Calculations on a freestanding 0.47-nm-diameter nanowire oriented along the [110] direction of cubic NiSi2 (space group No. 225) (5-atom Ni2Si3 repeat unit, axial transport at 300 K) with RPBE on rescaled r2SCAN geometries (remark: not checked against measurements; its moments gain little, and may vanish with more k-points) yield a conductance in the ballistic limit (Fermi energy shifted by -0.2 eV) of 3.17 G₀, a conductance in the ballistic limit (Fermi energy shifted by -0.1 eV) of 3.33 G₀, a conductance in the ballistic limit (Fermi energy shifted by +0.1 eV) of 1.90 G₀ and a conductance in the ballistic limit (Fermi energy shifted by +0.2 eV) of 1.06 G₀.
With RPBE on rescaled PBEsol geometries, we obtain for a freestanding 0.93-nm-diameter nanowire oriented along the [110] direction of cubic AlCo (space group No. 221) (24-atom Al12Co12 repeat unit, axial transport at 300 K) (remark: not checked against measurements) a Sharvin conductance of 5.37 G₀, a ballistic conductance per unit cross-sectional area of 0.595 ×10¹⁵ S/m², an area-normalized ballistic conductance relative to bulk of 1.42, a σ/σ_bulk in the constant relaxation time approximation with τ = τ_bulk of 1.22 and a ratio of majority-spin to total ballistic conductance of 55 %.
Calculations on a freestanding 1.7-nm-diameter nanowire oriented along the [100] direction of cubic W (space group No. 229) (45-atom repeat unit, axial transport at 300 K) with PBEsol on rescaled r2SCAN geometries (remark: not checked against measurements; the k-mesh may miscount a channel) yield a conductance in the ballistic limit (Fermi energy shifted by -0.2 eV) of 21.0 G₀, a conductance in the ballistic limit (Fermi energy shifted by -0.1 eV) of 24.2 G₀, a conductance in the ballistic limit (Fermi energy shifted by +0.1 eV) of 27.8 G₀ and a conductance in the ballistic limit (Fermi energy shifted by +0.2 eV) of 26.3 G₀.
With RPBE on rescaled r2SCAN geometries, we obtain for a free-standing 1 nm diameter [010] nanowire of NiSi (space group Pnma) (22 atoms per repeat, as Ni11Si11, 300 K, current along the wire) (remark: not checked against measurements) a Sharvin conductance of 6.17 G₀, a ballistic conductance per unit cross-sectional area of 0.591 ×10¹⁵ S/m², an area-normalized ballistic conductance relative to bulk of 1.05 and a σ/σ_bulk in the constant relaxation time approximation with τ = τ_bulk of 0.544.
With RPBE on rescaled r2SCAN geometries, we obtain for a freestanding 0.85-nm-diameter nanowire oriented along the [2-1-10] direction of hexagonal CW (space group No. 187) (16-atom W8C8 repeat unit, axial transport at 300 K) (remark: not checked against measurements; functionals differ widely on its moments; its moments gain little, and may vanish with more k-points) a Sharvin conductance of 5.04 G₀, a ballistic conductance per unit cross-sectional area of 0.672 ×10¹⁵ S/m², an area-normalized ballistic conductance relative to bulk of 2.44, a σ/σ_bulk in the constant relaxation time approximation with τ = τ_bulk of 2.78 and a ratio of majority-spin to total ballistic conductance of 54 %.
With RPBE on rescaled r2SCAN geometries, we obtain for a freestanding 0.57-nm-diameter nanowire oriented along the [110] direction of cubic NTi (space group No. 225) (8-atom Ti4N4 repeat unit, axial transport at 300 K) (remark: not checked against measurements) a conductance in the ballistic limit (Fermi energy shifted by -0.2 eV) of 2.70 G₀, a conductance in the ballistic limit (Fermi energy shifted by -0.1 eV) of 2.61 G₀, a conductance in the ballistic limit (Fermi energy shifted by +0.1 eV) of 0.986 G₀ and a conductance in the ballistic limit (Fermi energy shifted by +0.2 eV) of 1.07 G₀.
With r2SCAN, we obtain for a freestanding 0.84-nm-diameter nanowire oriented along the [100] direction of cubic Ir (space group No. 225) (15-atom repeat unit, axial transport at 300 K) (remark: not checked against measurements; the relaxation wasn't fully converged; magnetic here, unlike the bulk, perhaps spuriously; functionals differ widely on its moments; a lower magnetic state may have been missed) a conductance in the ballistic limit (Fermi energy shifted by -0.2 eV) of 6.68 G₀, a conductance in the ballistic limit (Fermi energy shifted by -0.1 eV) of 6.23 G₀, a conductance in the ballistic limit (Fermi energy shifted by +0.1 eV) of 7.20 G₀ and a conductance in the ballistic limit (Fermi energy shifted by +0.2 eV) of 7.87 G₀.
Calculations on a freestanding 1.15-nm-diameter nanowire oriented along the [110] direction of cubic AlNi (space group No. 221) (36-atom Al18Ni18 repeat unit, axial transport at 300 K) with r2SCAN (remark: not checked against measurements; magnetic here, unlike the bulk, perhaps spuriously; functionals differ widely on its moments; its moments gain little, and may vanish with more k-points) yield a Sharvin conductance of 10.7 G₀, a ballistic conductance per unit cross-sectional area of 0.793 ×10¹⁵ S/m², an area-normalized ballistic conductance relative to bulk of 0.771, a σ/σ_bulk in the constant relaxation time approximation with τ = τ_bulk of 0.407 and a ratio of majority-spin to total ballistic conductance of 48 %.
Calculations on a freestanding 1.31-nm-diameter nanowire oriented along the [111] direction of cubic Au (space group No. 225) (55-atom repeat unit, axial transport at 300 K) with r2SCAN (remark: not checked against measurements) yield a conductance in the ballistic limit (Fermi energy shifted by -0.2 eV) of 7.07 G₀, a conductance in the ballistic limit (Fermi energy shifted by -0.1 eV) of 7.49 G₀, a conductance in the ballistic limit (Fermi energy shifted by +0.1 eV) of 12.8 G₀ and a conductance in the ballistic limit (Fermi energy shifted by +0.2 eV) of 11.0 G₀.
Calculations on a freestanding 0.98-nm-diameter nanowire oriented along the [110] direction of cubic AlRu (space group No. 221) (24-atom Al12Ru12 repeat unit, axial transport at 300 K) with RPBE on rescaled r2SCAN geometries (remark: not checked against measurements) yield a Sharvin conductance of 7.28 G₀, a ballistic conductance per unit cross-sectional area of 0.729 ×10¹⁵ S/m², an area-normalized ballistic conductance relative to bulk of 0.549, a σ/σ_bulk in the constant relaxation time approximation with τ = τ_bulk of 0.381 and a ratio of majority-spin to total ballistic conductance of 43 %.
Calculations on a free-standing 0.58 nm diameter [2-1-10] nanowire of MoP (space group P-6m2) (6 atoms per repeat, as Mo3P3, 300 K, current along the wire) with PBEsol + non-self-consistent spin-orbit coupling on rescaled r2SCAN geometries (remark: not checked against measurements; functionals differ widely on its moments; its moments gain little, and may vanish with more k-points) yield a conductance in the ballistic limit (Fermi energy shifted by -0.2 eV) of 2.29 G₀, a conductance in the ballistic limit (Fermi energy shifted by -0.1 eV) of 2.98 G₀, a conductance in the ballistic limit (Fermi energy shifted by +0.1 eV) of 3.12 G₀ and a conductance in the ballistic limit (Fermi energy shifted by +0.2 eV) of 1.23 G₀.
With PBEsol + non-self-consistent spin-orbit coupling on rescaled r2SCAN geometries, we obtain for a freestanding 1.46-nm-diameter nanowire oriented along the [100] direction of cubic AlRh (space group No. 221) (38-atom Al19Rh19 repeat unit, axial transport at 300 K) (remark: not checked against measurements) a conductance in the ballistic limit (Fermi energy shifted by -0.2 eV) of 13.9 G₀, a conductance in the ballistic limit (Fermi energy shifted by -0.1 eV) of 11.4 G₀, a conductance in the ballistic limit (Fermi energy shifted by +0.1 eV) of 10.8 G₀ and a conductance in the ballistic limit (Fermi energy shifted by +0.2 eV) of 10.8 G₀.
Calculations on a freestanding 1.26-nm-diameter nanowire oriented along the [110] direction of tetragonal Si2W (space group No. 139) (42-atom W14Si28 repeat unit, axial transport at 300 K) with PBEsol + non-self-consistent spin-orbit coupling on rescaled r2SCAN geometries (remark: not checked against measurements; functionals differ widely on its moments; its moments gain little, and may vanish with more k-points; the k-mesh may miscount a channel) yield a conductance in the ballistic limit (Fermi energy shifted by -0.2 eV) of 2.76 G₀, a conductance in the ballistic limit (Fermi energy shifted by -0.1 eV) of 1.92 G₀, a conductance in the ballistic limit (Fermi energy shifted by +0.1 eV) of 2.51 G₀ and a conductance in the ballistic limit (Fermi energy shifted by +0.2 eV) of 3.41 G₀.
With r2SCAN, we obtain for a freestanding 0.55-nm-diameter nanowire oriented along the [001] direction of orthorhombic Si2Ti (space group No. 63) (6-atom Ti2Si4 repeat unit, axial transport at 300 K) (remark: not checked against measurements; magnetic here, unlike the bulk, perhaps spuriously) a Sharvin conductance of 2.43 G₀, a ballistic conductance per unit cross-sectional area of 0.790 ×10¹⁵ S/m², an area-normalized ballistic conductance relative to bulk of 2.11, a σ/σ_bulk in the constant relaxation time approximation with τ = τ_bulk of 1.86 and a ratio of majority-spin to total ballistic conductance of 79 %.
With r2SCAN, we obtain for a freestanding 1.06-nm-diameter nanowire oriented along the [111] direction of cubic Rh (space group No. 225) (42-atom repeat unit, axial transport at 300 K) (remark: not checked against measurements; magnetic here, unlike the bulk, perhaps spuriously; functionals differ widely on its moments; the k-mesh may miscount a channel) a conductance in the ballistic limit (Fermi energy shifted by -0.2 eV) of 5.86 G₀, a conductance in the ballistic limit (Fermi energy shifted by -0.1 eV) of 6.23 G₀, a conductance in the ballistic limit (Fermi energy shifted by +0.1 eV) of 5.72 G₀ and a conductance in the ballistic limit (Fermi energy shifted by +0.2 eV) of 4.77 G₀.
Calculations on a free-standing 1.07 nm diameter [110] nanowire of RhSi (space group P213) (46 atoms per repeat, as Rh23Si23, 300 K, current along the wire) with r2SCAN (remark: not checked against measurements) yield a conductance in the ballistic limit (Fermi energy shifted by -0.2 eV) of 0.723 G₀, a conductance in the ballistic limit (Fermi energy shifted by -0.1 eV) of 1.34 G₀, a conductance in the ballistic limit (Fermi energy shifted by +0.1 eV) of 1.42 G₀ and a conductance in the ballistic limit (Fermi energy shifted by +0.2 eV) of 1.07 G₀.